Computed values

crystal; symmetry; system; method; result
PbBi2Ta2O9; I4/mmm; -; HSE06; "strong-absorption onset (α = 10 μm⁻¹) 4.738 eV; optical reflectivity at a wavelength of 589 nm 17.25 %; real part of the complex refractive index at 589 nm 2.421; imaginary refractive index (589 nm) 0.000; real part of the complex refractive index at 193 nm 2.938; imaginary refractive index (193 nm) 1.797"
GaAl3P4; Pmm2; +1.5% biaxial strain in (100), no Poisson relaxation; HSE06; computed E_g 2.27 eV
Co7Ge; Pmm2; -; MS1; net spin moment 1.42 Bohr magnetons per atom
InAl7As7Sb; Cm; -; HSE06; E_f -0.55 eV/atom